Computed values

## LuCoGaO4 (space group Cm, no. 8), under an applied pressure of 12 GPa
Hartree-Fock results
net magnetic moment: 0.0 μB/atom

## LiF2H (space group R-3m, no. 166)
rSCAN results
volume: 8 Å³/atom